DFT results

At the HSE06+D3(BJ)-ATM level, BiCd2Ba2AsF2 (P2_1/m) (2/2 SL) shows a computed band gap of 1.02 eV.

At the DFT (LDA) level, CdSnS2 (R-3m) (remark: doubtful: the gap is so narrow that the bands may be crossed or inverted) shows a computed band gap of 0.11 eV.

According to TASK, NiTiGe half-Heusler has a hole mass (harmonic mean over directions) of 0.731 m_e.

According to DFT-PBEsol, MgCdZn2O4 (P-4m2) (1 + 1 superlattice) (remark: doubtful: it includes the strain energy of another functional's geometry) has a formation energy of -1.62 eV/atom.

At the DFT-r2SCAN level, a sheet of GaSb shows a work function of 4.45 eV.

According to PBE0@PBE, a nanosheet of GaInSeTe (remark: doubtful) has an electron affinity of 3.89 eV.

At the MACE-MPA-0+D3(BJ) (machine-learned potential) level, a nanosheet of CdI2 (bilayer, 180° twist, I on top of I) shows a binding energy of the two layers of 0.126 J/m².

At the DFT (LDA) level, Hg2CdZnS2Te2 (P3m1) (1/1 SL) shows a density of 6.857 g/cm³, a mean distance to the nearest neighbour of 2.501 Å, a lattice constant a of 4.243 Å, a lattice constant c of 13.95 Å, a mean distance from Cd to its 4 nearest neighbours of 2.661 Å and a mean distance from Zn to its 4 nearest neighbours of 2.526 Å.

At the DFT-PBE level, GaInSeS (Pm) (3/3 SL) (remark: doubtful: it includes the strain energy of another functional's geometry) shows a formation energy of -0.47 eV/atom.

At the DFT-PBEsol level, Ca4AsPO (I4mm) (3/3 SL) shows a density of 3.087 g/cm³, a mean distance to the nearest neighbour of 2.530 Å, a lattice constant a of 4.483 Å, a lattice constant c of 45.32 Å, a mean distance from P to its 9 nearest neighbours of 3.087 Å and a mean distance from As to its 9 nearest neighbours of 3.120 Å.

According to DFT-PBE, Ga2AlInP4 (P222) (3 + 3 superlattice) has a mean distance from In to its 4 nearest neighbours of 2.539 Å.

According to DFT (LDA), InAlTi6C2 (Pmma) (2/2 SL) (remark: doubtful: it includes the strain energy of another functional's geometry) has a formation energy of -0.65 eV/atom.

At the DFT (LDA) level, AgNaCl2 (P4/mmm) (1/1 SL) shows a mean electron effective mass of 0.29 m_e.

At the DFT-PBEsol level, MoCr (Cmmm) (3/3 SL) shows a volume of 13.4 Å³/atom.

According to rigid-ion Morse (force field), Zr2SrBaO6 (P4/mmm) has a volume of 14.6 Å³/atom.

At the DFT (LDA) level, ZrSnS2TeSe (P3m1) (1 + 1 superlattice) shows a formation energy of -0.89 eV/atom.

According to PET-OMat-S (machine-learned potential), Ni2Pd2Pt2CoMn (Pmmm) (1/1 SL) has a volume of 13.6 Å³/atom.

According to LDA (VWN), ordered Ti0.5Zr0.5N (P-6m2) has a density of states within about 0.4 eV of the Fermi level of 0.295 states/eV per atom.

According to HSE06@PBE, a sheet of InS (two layers, turned 180°, S over In) has an ionization energy of 6.57 eV.

At the DFT-PBEsol level, Co2Pd2GeSi3 (Pm) shows a formation energy of -0.58 eV/atom.

According to MEAM (force field), FeMnNi2 (P-6m2) (1/1 SL) has a bulk modulus of 170 GPa.

According to DFT-PBE, zinc-blende SiGe (F-43m) (1 + 1 superlattice) has a density of 3.783 g/cm³, a mean distance to the nearest neighbour of 2.430 Å, a lattice constant a of 5.613 Å, a mean distance from Si to its 4 nearest neighbours of 2.430 Å and a mean distance from Ge to its 4 nearest neighbours of 2.430 Å.

According to rev-vdW-DF2, a nanosheet of WS2 has an ionization energy of 5.91 eV.

At the MACE-MPA-0 (machine-learned potential) level, SrS2 (I4/mmm) shows a volume of 27.4 Å³/atom.